Task: estimate the r2SCAN result for an O atom (bonded to 2 In and 2 Zn; 2.97 Å from the defect) at an O vacancy holding one H (charge +1; as H on metal; the missing O was bonded to 1 Ga and 2 Zn; nearest metals Ga at 1.7 Å, Zn at 2.0 Å, Ga at 3.0 Å, Zn at 3.1 Å and Ga at 3.7 Å) in a-InGaZnO4 (low density, 5.53 g/cc) (remark: such values missed their lab check; a learned potential made the glass).
Answer: C_Q(¹⁷O) -2.39 MHz and electric-field-gradient (EFG) asymmetry η 0.59